Calculated properties

## NiMn3 (P63/mmc)
r²SCAN results
Weiss temperature: -1130 K

## SnMn4O8 (C2/m)
r²SCAN results
Weiss temperature: -296 K

## Fe4EuP12 (Im-3)
r²SCAN+U results
Weiss temperature: -17 K
spin stiffness D: 589 meV Å²
exchange stiffness coefficient: 5.2 pJ/m

## iron tetraboride (P63/mmc)
r²SCAN results
Weiss temperature: 264 K

## AlCoCu2Sr2O7 (Ima2)
r²SCAN results
Weiss temperature: -102 K
highest magnon speed: 19 km s⁻¹
slowest spin-wave velocity vsw: 7.2 km s⁻¹

## Re2TiBa4O12 (R-3m)
r²SCAN results
Weiss temperature: 228 K

## copper aluminate spinel
r²SCAN results
Weiss temperature: -6.5 K

## V2SrO4 (Pmmn)
r²SCAN results
Weiss temperature: -30 K
highest magnon speed: 16 km s⁻¹

## Ni5CuSe8 (F-43m)
r²SCAN results
Weiss temperature: -52 K
spin stiffness D: 2230 meV Å²
exchange stiffness coefficient: 5.5 pJ/m

## FeYGe3 (I4mm)
r²SCAN results
Weiss temperature: 104 K

## Bi2TaTi4 (I4/mcm)
r²SCAN results
Weiss temperature: 63 K

## YNb2Fe2 (I4/mmm)
r²SCAN results
remark: The state that began with all its spins parallel has lost its moments, and lies 37 meV per spin above this order in r2SCAN, which is far less than parallel spins do in the model. So its spins don't follow the model, and none of these values can be relied on
Weiss temperature: -475 K

## Al8Mn4Th (I4/mmm)
r²SCAN results
remark: With all its spins parallel, the crystal lies 8.0 meV per spin above this order in r2SCAN, which is far more than in the model. So its spins don't follow the model, and none of these values can be relied on
Weiss temperature: 1480 K

## CoZn3 (P63/mmc)
r²SCAN results
remark: With all its spins parallel, the crystal lies 67 meV per spin above this order in r2SCAN, which is far more than in the model. So its spins don't follow the model, and none of these values can be relied on
Weiss temperature: 27 K

## TiGaSr2S5 (Cmc21)
r²SCAN results
Weiss temperature: 2.7 K

## Ti6ZnSn (P-6m2)
r²SCAN results
Weiss temperature: -405 K

## Na2EuInSb2 (Pmc21)
r²SCAN+U results
Weiss temperature: -11 K

## Zn5V4 (I4/mmm)
r²SCAN results
remark: The state that began with all its spins parallel has moments of quite other sizes, and lies 4.6 meV per spin above this order in r2SCAN, which is far less than in the model. So its spins don't follow the model, and none of these values can be relied on
Weiss temperature: -9.7 K

## Co2PbCsBr8 (R-3)
r²SCAN results
Weiss temperature: 18 K

## PdCoSr2As4 (Amm2)
r²SCAN results
remark: The state that began with all its spins parallel has moments of quite other sizes, and lies 40 meV per spin above this order in r2SCAN, which is far more than in the model. So its spins don't follow the model, and none of these values can be relied on
Weiss temperature: 5.9 K

## LiEu2(CN2)Br3 (Fd-3m)
r²SCAN+U results
Weiss temperature: 3.9 K

## chromia (R-3)
r²SCAN results
Weiss temperature: -300 K
measured: Cr2O3 (Al2O3 type, R-3c): Curie-Weiss temperature = -485 K

## MoBaO3 (C2221)
r²SCAN results
Weiss temperature: -120 K
slowest spin-wave velocity vsw: 18 km s⁻¹

## Ru2Ba5O10 (P63/mmc)
r²SCAN results
Weiss temperature: -175 K